Simulation summary

Bi3SbTe6, sheet, +1% biaxial strain in its plane
functional: DFT-PBEsol
ionisation energy: 5.3 eV